We ran transition-state theory with Eckart tunneling on CCSD(T)//ωB97X-D3(BJ) on the gas-phase reaction SiH3N(CH3)2 + PH3 → CH3N(CH3)SiH2PH2 + H2 (remark: the same calculation in ωB97M-V missed its lab check on rates) and found that its log10 k at 100 °C (high-pressure limit, k in cm³ molecule⁻¹ s⁻¹) is -45.6, its log10 k at 200 °C (high-pressure limit, k in cm³ molecule⁻¹ s⁻¹) is -39.1, its log10 k at 300 °C (high-pressure limit, k in cm³ molecule⁻¹ s⁻¹) is -34.8 and its log10 k at 400 °C (high-pressure limit, k in cm³ molecule⁻¹ s⁻¹) is -31.7.

We ran RPBE//rev-vdW-DF2 on the reaction Ir(cyclo[CCH2CH2CHCHCH2CH2CH])(Cp)* → Ir(Cp)* + cyclo[CCH2CH2CHCHCH2CH2CH]* on Ir(100) (remark: this method puts whole depositions too far uphill; an adsorbate's ring lies on the surface, and has nearly left its metal) and found that its energy of reaction with all species adsorbed separately is -0.67 eV.

We ran ωB97M-V//ωB97X-D3(BJ) on the gas-phase oxidative addition Ru(chd)(CO)2 + PH3 → RuH(PH2)(chd)(CO)2 (chd: 1,3-cyclohexadiene) and found that its Eckart tunnelling factor κ at 100 °C for the highest TS is 1, its Eckart tunnelling factor κ at 200 °C for the highest TS is 1, its Eckart tunnelling factor κ at 300 °C for the highest TS is 1 and its Eckart tunnelling factor κ at 400 °C for the highest TS is 1.

We ran DFT (r2SCAN) on a Fe_Zr center in ZrN (zirconium nitride) (Fm-3m) (rich limits from the elemental reference phases or the onset of spontaneous vacancy formation, neglecting secondary compound phases) (remark: not checked against measurements) and found that its dissolution energy of Fe from bulk Fe (Zr-rich) is 3.16 eV and its dissolution energy of Fe from bulk Fe (N-rich) is 0.94 eV.

When Al0.75Sc0.25N in the zinc blende structure with silicon occupying 2.08% of the cation sites and carbon 2.08% of the anion sites (zero pressure, one Al35Sc12SiCN47 SQS) is calculated with r²SCAN+rVV10, the volume/cation is 22.62 Å^3.

We ran B3LYP-D4/C-PCM on the first intermediate in the aqueous cleavage of the Hf-N bond of Hf(OH)3-NHHf(OH)3 (a cluster model of the oxidised surface of a nitride of Hf) by HF2⁻ (3 further explicit waters, etchant at 1 mol/L, a path on which the metal first binds the new group; at this point: with the bond whole and a new group other than water on the metal) and found that its length of the Hf–N bond to the leaving group is 2.268 Å, its d(Hf–F) of the new bond is 2.031 Å and its angle of the new bond relative to the bond to the leaving group is 168 deg.

When Sn-doped Σ9 (114)[1-10] symmetric tilt grain boundary of fcc Rh (one solute per 1.23 nm² of boundary area) is calculated with DFT-PBEsol (remark: only its sign in r2SCAN was checked against measurements; the fracture surfaces are metastable), the effect of solute on work of separation, per solute atom, Rice-Wang (positive = cohesion-enhancing, negative = embrittling), ground-state solute site on either fracture surface is -1.28 eV.

We ran PBE0-D3(BJ)/SMD//B3LYP-D4 on Si-O bond rupture in the Si(C6H5)(OH)2-OSiH3 model cluster by H3PO4-assisted water attack in aqueous solution, representing a low-k film or a silane monolayer (1 M etchant, 3 more waters treated explicitly, associative channel) (remark: this method missed its lab check; in ωB97M-V/SMD it lies below a neighboring minimum, so is no barrier from that side) and found that its free energy of the second transition state (2 hydrogen transfers) with respect to the isolated reactants at 25 °C is 75.9 kJ/mol and its TS3 free energy vs. free reactants (H transfer with Si-O bond rupture, 25 °C) is 73.6 kJ/mol.

When an adlayer of dmap on Al-terminated NiAl(100) (1.0 nm² cell, dmap: 1-dimethylamino-2-propoxide) is calculated with rev-vdW-DF2 (remark: a forced packing, past saturation), the work function at a coverage of 5.0 per nm² is 2.96 eV, the q_Bader per adsorbate (average, 5.0 nm⁻²) is -0.91 e, the work function at a coverage of 6.0 per nm² is 3.05 eV and the q_Bader per adsorbate (average, 6.0 nm⁻²) is -0.89 e.

When a C atom (in C5H13AlO; bonded to H, O and 2 C) of reacted AlMe2(OiPr) (turned into C5H14AlO2 (with OH from the slab, on Si)) on Si0.5Ge0.5(100), with OH on each dimer's Si and H on its Ge, on alternate sides of the row (coverage 0.82 per nm²) is calculated with PBEsol ΔSCF on r²SCAN+rVV10 geometries (remark: its lab check passed, but had no case like this; one random arrangement of the alloy; other products may be lower; less sure, as electrons probably drifted into a level that the hole pulls down), the binding energy E_b of the carbon 1s level with respect to the vacuum level of the surface without adsorbates (calibrated to one measured line) is 290.95 eV.

When a single Zn adatom on Au(100) is calculated with RPBE (remark: the same calculation in r2SCAN+rVV10 missed its lab check on metal adatoms), the adatom adsorption energy E_ads (gas-phase atom as zero, negative if bound) is -1.105 eV.

When a Zn_In-H_i pair in bixbyite indium oxide (Ia-3) (In site, CN = 6 (O), d_avg = 2.19 Å, M = 1 μB (q = +1), 0 μB (q = 0), metastable at q = +1) is calculated with DD-r²SCAN (remark: such values missed their lab check), the vertical luminescence energy for conduction-band electron capture, initial defect charge +1 is 1.29 eV and the vertical optical transition energy for electron ionization at q = 0 is 3.41 eV.

When one Ar atom in amorphous Ga2O3 network (at the bottleneck of one simulation cell, centered 1.81 Å from the nearest atom of the unperturbed glass, shortest guest–host contact Ar···O 2.50 Å) is calculated with r²SCAN on r²SCAN+rVV10 geometries (remark: not checked against measurements; a learned potential made the glass; bonds of the glass change; what the saddle joins is unconfirmed; a lower path may be missing; the top is approximate, as no saddle converged), the energy barrier for permeation from the gas phase to the highest saddle point on the most favourable path through the glass is 5.37 eV and the E_a for diffusion (highest transition state on the easiest route through the glass vs. the most stable site) is 4.07 eV.

When ZB Zn0.67Mg0.33O containing scandium dopants on 8.33% of cation sites and compensating cation vacancies at a site fraction of 4.17% (zero pressure, one Zn26Mg16Sc4O48 SQS) is calculated with r²SCAN+rVV10, the Bader charge of Zn (average) is 1.26 e, the Bader charge of Mg (average) is 1.73 e, the Bader charge of Sc (average) is 2.00 e and the Bader charge of O (average) is -1.43 e.

We ran DFT-PBEsol on the band of the Si-O stretch of O bonded to Si and Y (the higher in wavenumber of 2 such; one mode per cell) at the reacting site after the step Y-O-H* + HfCl4 → Y-O-HfCl3* + HCl (earlier: YCp3 binds at O-H and loses Cp as CpH, then H2O replaces the grafted group's Cp with OH, releasing CpH (twice)) on low-cristobalite SiO2(101) (single-silanol coverage: 4.9 nm⁻²) (lateral cell size 1.6 nm²) (remark: another conformer than in r2SCAN+rVV10; one OH had gained or lost an atom beforehand, which the equation doesn't show; the product may have lower forms) and found that its mean internuclear distance r of the bonds taking part in the stretch is 1.596 Å.

When gaseous Rh(thd)(CO)2 (name: dicarbonyl(2,2,6,6-tetramethyl-3,5-heptanedionato)rhodium) is calculated with G0W0@ωB97X-D3(BJ)//ωB97X-D3(BJ) (remark: not checked against measurements), the ionisation energy of occupied level 1, counted from the highest, degenerate levels grouped is 8.2 eV, the ionisation energy of occupied level 2, counted from the highest, degenerate levels grouped is 8.4 eV, the ionisation energy of occupied level 3, counted from the highest, degenerate levels grouped is 9.1 eV, the ionisation energy of occupied level 4, counted from the highest, degenerate levels grouped is 9.5 eV, the ionisation energy of occupied level 5, counted from the highest, degenerate levels grouped is 9.8 eV and the ionisation energy of occupied level 6, counted from the highest, degenerate levels grouped is 9.8 eV.